Simulation summary

crystal, system, method, remark, result
CrB-type nickel monoboride, Al at infinite dilution, DFT (r2SCAN), it replaces Ni; with a chemical potential of -0.49 eV for the replaced atom, solution energy relative to the elemental solute 0.91 eV
ilmenite-type calcium stannate, "oxygen vacancy (VO), in the growth regime where the defect forms most readily", r2SCAN with HSE06 band edges, further charges may be stable, midgap formation energy 1.17 eV